First-principles data

RPBE//r²SCAN+rVV10 gives the reaction O-BCl2* + H2O → O-BCl(OH)* + HCl (co-reactant's ligand exchange; following O-H* + BCl3 → O-BCl2* + HCl; the grafted B is bonded to one O of the surface) on hydroxylated α-cristobalite SiO2(101) with 4.9 single silanols per nm² (1.63 nm² surface cell) (remark: not checked against measurements) a reactant adsorption energy (negative if bound) of -0.40 eV, an energy of the separated products relative to the separated reactants of -0.48 eV, a reaction energy at the most stable site found, from separated reactants to separated products of -0.53 eV, a reaction energy to the adsorbed product state, referenced to the separated reactants, before desorption of -0.66 eV and an energy cost of desorbing the gaseous product from the surface of 0.18 eV.